Calculations on CaNiCo2O6 in P63/m with DFT (r2SCAN) yield a net magnetization of 0.00 μ_B/atom.